DFT results

r²SCAN+rVV10 gives amorphous Si31Ge20Te49 (remark: a learned potential made the glass; this method failed its lab check; its conductivities tend to be low) a vibrational thermal conductivity at 100 K in the Allen–Feldman model of 0.127 W m⁻¹ K⁻¹, a vibrational thermal conductivity at 150 K in the Allen–Feldman model of 0.134 W m⁻¹ K⁻¹, a vibrational thermal conductivity at 200 K in the Allen–Feldman model of 0.138 W m⁻¹ K⁻¹, a vibrational thermal conductivity at 250 K in the Allen–Feldman model of 0.140 W m⁻¹ K⁻¹, a vibrational thermal conductivity at 400 K in the Allen–Feldman model of 0.142 W m⁻¹ K⁻¹ and a vibrational thermal conductivity at 500 K in the Allen–Feldman model of 0.142 W m⁻¹ K⁻¹.

r²SCAN+rVV10 predicts that amorphous As-Se-Ge (35 at.% Se and 20 at.% Ge, balance As) (remark: a learned potential made the glass; this method failed its lab check; its conductivities tend to be low) has a vibrational thermal conductivity at 100 K in the Allen–Feldman model of 0.152 W m⁻¹ K⁻¹, a vibrational thermal conductivity at 150 K in the Allen–Feldman model of 0.163 W m⁻¹ K⁻¹, a vibrational thermal conductivity at 200 K in the Allen–Feldman model of 0.167 W m⁻¹ K⁻¹, a vibrational thermal conductivity at 250 K in the Allen–Feldman model of 0.169 W m⁻¹ K⁻¹, a vibrational thermal conductivity at 400 K in the Allen–Feldman model of 0.172 W m⁻¹ K⁻¹ and a vibrational thermal conductivity at 500 K in the Allen–Feldman model of 0.173 W m⁻¹ K⁻¹.

r²SCAN+rVV10 gives amorphous Hf-Mg-O (cation ratio Hf:Mg = 50:50) (remark: a learned potential made the glass; this method failed its lab check; its conductivities tend to be low) a vibrational thermal conductivity at 600 K in the Allen–Feldman model of 1.05 W m⁻¹ K⁻¹.

r²SCAN+rVV10 gives amorphous Hf36Zr28Y20Sc16 oxide (remark: a learned potential made the glass; this method failed its lab check; its conductivities tend to be low) a vibrational thermal conductivity at 100 K in the Allen–Feldman model of 0.435 W m⁻¹ K⁻¹, a vibrational thermal conductivity at 150 K in the Allen–Feldman model of 0.613 W m⁻¹ K⁻¹, a vibrational thermal conductivity at 200 K in the Allen–Feldman model of 0.742 W m⁻¹ K⁻¹, a vibrational thermal conductivity at 250 K in the Allen–Feldman model of 0.832 W m⁻¹ K⁻¹, a vibrational thermal conductivity at 400 K in the Allen–Feldman model of 0.972 W m⁻¹ K⁻¹ and a vibrational thermal conductivity at 500 K in the Allen–Feldman model of 1.01 W m⁻¹ K⁻¹.

r²SCAN+rVV10 gives amorphous HZO (Hf:Zr = 85:15) (remark: a learned potential made the glass; this method failed its lab check; its conductivities tend to be low) a vibrational thermal conductivity at 100 K in the Allen–Feldman model of 0.430 W m⁻¹ K⁻¹, a vibrational thermal conductivity at 150 K in the Allen–Feldman model of 0.601 W m⁻¹ K⁻¹, a vibrational thermal conductivity at 200 K in the Allen–Feldman model of 0.731 W m⁻¹ K⁻¹, a vibrational thermal conductivity at 250 K in the Allen–Feldman model of 0.826 W m⁻¹ K⁻¹, a vibrational thermal conductivity at 400 K in the Allen–Feldman model of 0.979 W m⁻¹ K⁻¹ and a vibrational thermal conductivity at 500 K in the Allen–Feldman model of 1.03 W m⁻¹ K⁻¹.

r²SCAN+rVV10 gives amorphous Sn-Al-O (cation ratio Sn:Al = 60:40) (remark: a learned potential made the glass; this method failed its lab check; its conductivities tend to be low) a vibrational thermal conductivity at 600 K in the Allen–Feldman model of 1.06 W m⁻¹ K⁻¹.

r²SCAN+rVV10 gives amorphous Si31.9Al7.5O31.5N29.1 (remark: a learned potential made the glass; this method failed its lab check; its conductivities tend to be low) a vibrational thermal conductivity at 100 K in the Allen–Feldman model of 0.471 W m⁻¹ K⁻¹, a vibrational thermal conductivity at 150 K in the Allen–Feldman model of 0.737 W m⁻¹ K⁻¹, a vibrational thermal conductivity at 200 K in the Allen–Feldman model of 0.939 W m⁻¹ K⁻¹, a vibrational thermal conductivity at 250 K in the Allen–Feldman model of 1.09 W m⁻¹ K⁻¹, a vibrational thermal conductivity at 400 K in the Allen–Feldman model of 1.36 W m⁻¹ K⁻¹ and a vibrational thermal conductivity at 500 K in the Allen–Feldman model of 1.46 W m⁻¹ K⁻¹.

r²SCAN+rVV10 predicts that amorphous ITZO (In:Sn:Zn = 34:34:32) (remark: a learned potential made the glass; this method failed its lab check; its conductivities tend to be low) has a vibrational thermal conductivity at 600 K in the Allen–Feldman model of 0.894 W m⁻¹ K⁻¹.